Computed values

We ran r2SCAN molecular dynamics on one impact of a neutral 50 eV Ar atom on hydroxylated monoclinic HfO2(-111) with 2.3 terminal OH and 2.3 bridging OH per nm², after 3.1 exchanges per nm² of OH for Cl (incident along the normal, aimed at a point 0.1 Å from the highest Hf atom, on a line that passes 1.87 Å from O at the top and 0.10 Å from Hf 1.0 Å below the top, slab at 0 K) (remark: the pseudopotentials make the closest collision's repulsion too high; one trajectory, not a mean) and found that its greatest depth of the Ar (below the host's highest atom, negative above it) is -0.34 Å, its closest approach of the projectile to any Cl atom is 2.45 Å, its closest approach of the projectile to any H atom is 2.25 Å, its closest approach of the projectile to any Hf atom is 1.38 Å and its closest approach of the projectile to any O atom is 2.01 Å.
We ran RPBE molecular dynamics on one impact of a neutral 25 eV Ar atom on single-layer WSe2 (incident along the normal, on a line that passes 1.12 Å from Se at the top and 1.16 Å from W 1.7 Å below the top, slab at 0 K) (remark: not checked against measurements; one trajectory, not a mean) and found that its greatest depth of the Ar (below the host's highest atom, negative above it) is -0.56 Å and its greatest recoil energy of any of the slab's atoms is 5.86 eV.
We ran r2SCAN molecular dynamics on one impact of a neutral 50 eV Ar atom on Mo(110) with 0.5 ML O in threefold hollows, (2×1) (incident at 75° from the normal, on a line that passes 1.77 Å from O 1.1 Å above the top and 0.94 Å from O 1.1 Å above the top, slab at 0 K) (remark: one trajectory, not a mean) and found that its greatest depth of the Ar (below the host's highest atom, negative above it) is -2.49 Å, its closest approach of the projectile to any Mo atom is 2.65 Å, its closest approach of the projectile to any O atom is 1.83 Å, its greatest recoil energy of any of the slab's Mo atoms is 1.08 eV and its greatest recoil energy of any of the slab's O atoms is 1.88 eV.
We ran r2SCAN molecular dynamics on one impact of a neutral 50 eV Ar atom on dimerized Si(100) (2×1) with a single H chemisorbed on every dimer atom (incident at 55° from the normal, on a line that passes 1.74 Å from H 1.4 Å above the top and 0.54 Å from H 1.4 Å above the top, slab at 0 K) (remark: one trajectory, not a mean) and found that its greatest depth of the Ar (below the host's highest atom, negative above it) is -0.40 Å, its closest approach of the projectile to any H atom is 1.71 Å, its closest approach of the projectile to any Si atom is 1.59 Å, its greatest recoil energy of any of the slab's Si atoms is 8.40 eV and its greatest recoil energy of any of the slab's H atoms is 3.66 eV.